Simulation summary

| crystal | space group | case | lab value | theory | remark | result |
|---|---|---|---|---|---|---|
| trigonal BaSrAl2Ga2O8 | P-3, No. 147 | under biaxial strain of -0.5% in the (0001) plane | - | HSE | - | theoretical smallest valence-to-conduction band gap at the same k-point 5.438 eV |
| Hg2Zn3Se5 | R3m | - | - | GGA-PBEsol | - | lowest zone-center optical phonon frequency (negative if imaginary) 18.71 cm-1 |
| Sr3ZnO | Pm-3m | - | - | r²SCAN | - | calculated density 4.165 g/cm^3; ⟨dNN⟩ 2.793 Å; a-axis lattice constant 5.158 Å; Sr-site bond length averaged over the 2 nearest neighbours 2.579 Å |
| V4CoZn | P4/mmm | - | - | r²SCAN | without LO-TO splitting | highest Γ-point phonon frequency 305 cm-1 |
| orthorhombic FrAuSe | Cmcm, No. 63 | - | - | MS1 | doubtful | hole effective mass (harmonic mean over directions) 0.269 m₀ |
| orthorhombic ordered Sn0.1Ge0.3Si0.6 | Imm2, No. 44 | under biaxial strain of -3% in the (100) plane | - | r²SCAN | doubtful: differences from other cells or methods may come from unequal k-meshes, smearings or other settings | lowest zone-center optical phonon frequency (negative if imaginary) 56.53 cm-1 |
| anatase TiO2 | - | -0.8% uniaxial deformation along [001] | - | r²SCAN | - | average transverse strain 0.233 % |
| rhombohedral ordered Hg0.6Zn0.4Te | R3m, No. 160 | - | - | GGA-PBEsol | - | formation energy from the elements -0.23 eV per atom |
| Cu2HgSiS4 | Pc | - | Cu2HgSiS4 (orthorhombic, Pmn21): density 5.2271 g/cm³ (X-ray density) | HSE | - | a-axis lattice constant 6.303 Å; b-axis lattice constant 6.604 Å; lattice constant c 9.815 Å; calculated density 5.122 g/cm^3; ⟨dNN⟩ 2.234 Å; β (conventional cell) 129.8 degrees |
| orthorhombic Al3GaP2As2 | Amm2, No. 38 | - | - | DFT-LDA | - | ⟨ε∞⟩ 9.769; mean long-wavelength refractive index 3.126 |
| orthorhombic VIr3 | Pmmn, No. 59 | - | - | HSE | - | density of states within about 0.2 eV of the Fermi energy 0.448 states/eV per atom |
| monoclinic Sc2S3 | P2_1/m, No. 11 | - | Sc2S3 (Fddd): formation enthalpy -1171.5 kJ/mol, or -2.4284 eV/atom (298 K) | GGA-PBEsol | - | formation energy from the elements -1.94 eV per atom |
| tetragonal Mn5SbTe2 | I4/mmm, No. 139 | - | - | r2SCAN+rVV10 | doubtful: it relaxed to a cell whose proportions differ from the given one's by over 8% | formation energy from the elements -0.13 eV per atom |
| orthorhombic TaSi | Cmcm, No. 63 | - | - | GGA-PBEsol | - | density of states within about 0.2 eV of the Fermi energy 0.524 states/eV per atom; ⟨vF⟩ 5.426 10⁵ m/s |
| tetragonal Hf5In | P4/mmm, No. 123 | - | - | PET-MAD-S 1.6 (machine-learned potential) | doubtful: the cell is unstable against strain in DFT | C11 66.56 GPa; C12 128.3 GPa; C13 78.46 GPa; C33 143.9 GPa; C44 67.05 GPa |
| monoclinic Tl2Pb2S3 | C2/m, No. 12 | - | - | r2SCAN+rVV10 | - | volume 27.8 A^3/atom |